Calculated properties

LiSc2I6 [P-1] by r2SCAN+rVV10 -> nearest-neighbour Sc–I distance 2.80 angstrom, nearest-neighbour Li–I distance 2.93 angstrom
AgC4NH3I [P-1] by r2SCAN+rVV10 -> nearest-neighbour C–H distance 1.08 angstrom, nearest-neighbour C–N distance 1.32 angstrom, nearest-neighbour Ag–N distance 2.30 angstrom, nearest-neighbour Ag–I distance 2.81 angstrom